According to HISS + transition-state theory with r²SCAN prefactors, O-site vacancy in a low-density amorphous InGaZnO4 model (5.24 g/cm³) (per-site values, averaged) (remark: a learned potential made the glass; not checked against measurements; in r2SCAN it would probably ionise first at most sites; a larger cell would probably lower r2SCAN's barrier at most sites) has a common logarithm of the vacancy jump frequency in s⁻¹ over the lowest barrier, charge state 0, at 100 °C of -10.4, a common logarithm of the vacancy jump frequency in s⁻¹ over the lowest barrier, charge state 0, at 250 °C of -3.5 and a common logarithm of the vacancy jump frequency in s⁻¹ over the lowest barrier, charge state 0, at 400 °C of 0.4.
At the DD-PBE0 + transition-state theory with r²SCAN prefactors level, molecular H2 at an interstitial site in a-Ga-Zn-O (Ga:Zn atomic ratio 2:1) (mean over sites beside voids) (remark: a learned potential made the glass; not checked against measurements) shows a log10 of the lowest-barrier hop rate per second for H2 migration, charge 0, at 100 °C of 1.9, a log10 of the lowest-barrier hop rate per second for H2 migration, charge 0, at 250 °C of 4.8 and a log10 of the lowest-barrier hop rate per second for H2 migration, charge 0, at 400 °C of 6.3.